First-principles data

[r2SCAN] OsO2 [P21/c]: maximum atomic magnetic moment μ_max = 0.32 μB, magnetisation μ_0M = 0.00 T, unsigned degree of spin polarisation at E_F = 0.0 %, energy of the lowest non-ferromagnetic order relative to the ferromagnetic state = -13.9 meV per magnetic atom
[r2SCAN] LuPd2Al [Cmcm]: theoretical VBM–CBM gap = 0.00 eV
[r²SCAN+rVV10] Hf2NbTe2 [I4/mmm, tetragonal]: enthalpy of formation = -0.69 eV per atom
[r2SCAN] Ba2CrP2 [Ibam, orthorhombic]: mass density = 4.50 g/cc, cohesive energy = 3.84 eV per atom, D(E_F) = 0.546 per eV per atom
[r2SCAN] Rb2Au2ZnAs2 [C2/m]: cell volume per atom = 34.4 Å3/atom
[r²SCAN+rVV10] KNbCl6 [P21]: mass density = 2.57 g/cc, cohesive energy = 3.73 eV per atom
[r2SCAN] MnTiF6 [Fm-3m, cubic]: magnetization M = 0.00 Bohr magnetons per atom
[r²SCAN+rVV10] YO(OH) [P6_3mc, hexagonal]: magnetization M = 0.00 Bohr magnetons per atom
[r²SCAN+U] VTcCl6 [P-31m, trigonal]: mass density = 2.88 g/cc, formation energy with respect to competing phases = -40 meV per atom
[r²SCAN+U+rVV10] Tl3Ni2MnCl9 [R-3m, rhombohedral]: enthalpy of formation = -1.21 eV per atom
[r²SCAN+U] CdNiF5 [C2/c, monoclinic]: maximum altermagnetic splitting ΔE_max = 0.18 eV, mean altermagnetic spin-splitting energy ⟨ΔE⟩ = 0.025 eV, energy of the lowest non-altermagnetic order relative to the lowest altermagnetic order = 0.0 meV per magnetic atom
[PBE against the same mixture] KLi(ClO4)2 [P-3, trigonal], compare: mixture: PBE energy relative to the mixture of competing phases = 63 meV per atom
[r2SCAN] NbSiAs [P4/nmm, tetragonal]: magnetization M = 0.00 Bohr magnetons per atom
[r2SCAN] VWC2 [R3m, rhombohedral]: mass density = 11.11 g/cc, formation energy with respect to competing phases = 43 meV per atom, cohesive energy = 7.32 eV per atom, D(E_F) = 0.34 per eV per atom
[r²SCAN+U] ZnNi3O6 [R3]: magnetization M = 0.20 Bohr magnetons per atom
[r2SCAN] ScZr2Ni9 [R-3m, rhombohedral]: mass density = 8.24 g/cc, formation energy with respect to competing phases = 7 meV per atom, cohesive energy = 5.19 eV per atom, D(E_F) = 0.58 per eV per atom